Computed values

- GePb2Si2C4Sn in P1: HSE06 average volume per atom 16.0 Å³ per atom
- scandium gallium nitride Sc2GaN3 in I4/mmm, external pressure of 9 GPa: PBEsol (remark: without LO-TO splitting) highest-frequency Γ mode without LO–TO splitting 680 cm-1
- Mg2AuIn in P4/mmm: PET-OMAD-S (machine-learned potential) elastic stiffness c44 29.58 GPa, Hill-averaged Poisson ratio 0.342, polycrystalline longitudinal sound velocity 3.489 km s⁻¹, v_t (polycrystal) 1.710 km s⁻¹, Debye temperature from elastic constants 213.4 K
- NiCuIn4 in I422: PET-OMat-S (machine-learned potential) average volume per atom 19.3 Å³ per atom
- tungsten molybdenum nitride WMo3N4 in Pmm2: PBEsol+DMFT highest long-lived on-site d-electron moment in the paramagnetic (PM) phase 0.102 Bohr magnetons, largest instantaneous d-shell magnetic moment 1.708 Bohr magnetons, mass enhancement factor 1.095
- RbMgSbCl6 in P312: r2SCAN average volume per atom 31.8 Å³ per atom
- Zn6S2TeSe3 in P1, [001] axis strained uniaxially by +0.75%: PBEsol lowest Γ-point phonon frequency excluding acoustic modes (imaginary reported as negative) 54.12 cm-1
- Cu2CaSnSe3S in Cm: PET-OMat-S (machine-learned potential) lowest Γ-point phonon frequency excluding acoustic modes (imaginary reported as negative) 42.54 cm-1